formula, symmetry, system, theory, remark, concentration of defects at which the phonon thermal conductivity at 300 K falls by 10% [per cm³], concentration of defects at which the phonon thermal conductivity at 300 K falls by 50% [per cm³]
4H-SiC, P63mc, "Cl on C's site, 4H polytype, hexagonal (h) C site, charge +3, no free-carrier scattering, averaged over directions", r2SCAN + T-matrix and Boltzmann transport, this method missed its lab check on dopants that give free carriers; the defect's scattering is probably a little low, 6.1e+18, 1.2e+20
BN, F-43m, "Sb on B's site, charge +1, 1 unpaired electron, no free-carrier scattering", PBEsol (partly with r2SCAN force constants) + T-matrix and Boltzmann transport, "the same calculation in r2SCAN missed its lab check on dopants that give free carriers; the defect's scattering is probably a little low; leaves out scattering by the defect's spin or reorientation; from a small supercell, whose images affect the defect strongly", 2.1e+18, 3.5e+19